First-principles data

Q: What does r²SCAN give for YRhZnSi2 [I-4m2]?
A: The resistivity times mean free path along worst axis is 19.5 ×10⁻¹⁶ Ω m².

Task: estimate the r²SCAN result for orthorhombic Cr3 Ni5 [No. 65].
Answer: plasma frequency 3.58 eV, rms Fermi velocity 2.46 ×10⁵ m/s, resistivity times mean free path 10.9 ×10⁻¹⁶ Ω m², lowest plasma frequency 3.24 eV, highest plasma frequency 3.83 eV and resistivity times mean free path along best axis 9.73 ×10⁻¹⁶ Ω m²

Task: estimate the r²SCAN result for monoclinic Ca3 Cu4 Zn2 [No. 12].
Answer: calculated band gap 0.00 eV

Task: estimate the r²SCAN result for Pd6AuAs [C2/m].
Answer: interband ε2 (0.5 eV) 91, interband ε2 (0.75 eV) 52, interband ε2 (1 eV) 39, interband ε2 (1.25 eV) 32, interband ε2 (1.5 eV) 25 and interband ε2 (2 eV) 17

Task: estimate the r2SCAN+rVV10 result for C22H30N4O2 [P-1].
Answer: mean Bader basin volume (C) 9.4 Å³, mean Bader basin volume (H) 6.2 Å³, mean Bader basin volume (O) 17.3 Å³ and mean Bader basin volume (N) 12.1 Å³

Task: estimate the r2SCAN+rVV10 result for tetragonal Ca1 Se2 Te1 [No. 123].
Answer: states at the Fermi level per eV per atom of its element (Ca 3d) 0.015, states at the Fermi level per eV per atom of its element (Te 5s) 0.027, states at the Fermi level per eV per atom of its element (Te 5p) 0.58 and states at the Fermi level per eV per atom of its element (Se 4p) 0.20

Task: estimate the r²SCAN result for tetragonal Ag2 Mg1 Sn1 [No. 123].
Answer: formation energy -0.04 eV per atom

Q: What does r²SCAN give for tetragonal Hf4 Mn1 Sb2 [No. 140]?
A: The magnetic moment is 0.00 μB per atom.

Task: estimate the r²SCAN result for triclinic Mg2 O7 Ta2 [No. 2].
Answer: hole mass (at 14° from [1−11]) 2.0 m_e, hole mass (at 10° from [10−1]) 3.1 m_e and hole mass (at 20° from [111]) 7.9 m_e

Q: What does r2SCAN+U+rVV10 give for triclinic CuSeO4·5H2O [No. 2]?
A: The Curie Weiss temperature is -0.33 K.
Measurements on it find a Curie-Weiss temperature of 0.05 K (paramagnetic Cu sublattice at (1/2,1/2,0) only, NMR).

Task: estimate the r2SCAN+U result for rhombohedral Ag1 O8 S2 V1 [No. 148].
Answer: electrons per atom (filled shells, O 2p) 4.9 and band centre from the valence band top (filled shells, O 2p) -4.29 eV

Q: What does r²SCAN give for Ca3TcO6 [R-3]?
A: The effective density of valence states at 300 K is 3.2e+20 per cm³, the distance to the next valence band of its spin is 0.01 eV and the distance to the valence top of the other spin is 1.53 eV.

Q: What does r²SCAN give for tetragonal Ag5 F4 S1 [No. 87]?
A: The absorption of a small sphere in water (400 to 700 nm) is 8.2 μm²/μm³ and the absorption of a small sphere in water (700 to 1350 nm) is 15 μm²/μm³.

Task: estimate the r2SCAN + spin-orbit coupling result for monoclinic As1 Hg3 I3 [No. 6].
Answer: valence spin splitting 10 meV, valence spin splitting coefficient α 0.95 eV Å, conduction spin splitting 11 meV and conduction spin splitting coefficient α 0.83 eV Å

Q: What does r²SCAN give for Y3BO6 [Cmc21]?
A: The mean Bader basin volume (Y) is 12.4 Å³, the mean Bader basin volume (B) is 1.3 Å³ and the mean Bader basin volume (O) is 13.9 Å³.

Q: What does r²SCAN give for FeCo2Pt9 [P4/mmm]?
A: The magnetic moment is 0.91 μB per atom.